Formula, Space group, Case, lab value, Method, Remark, Result
hexagonal In, No. 194, "(0001) slab, 19.0 Å film", In (I4/mmm): mean surface energy 0.63 J/m² (generally measured just below melting point), PBEsol+SOC, doubtful: it includes the strain energy of another functional's geometry, E_surf 0.43 J/m2
orthorhombic YSc2InN4, No. 25, "neutral Sc_Y center, under +2% of biaxial strain in the (001) plane (on the ordered crystal's own axes), 32-atom cell, from the pure elements", -, AM05, -, E_form -0.28 eV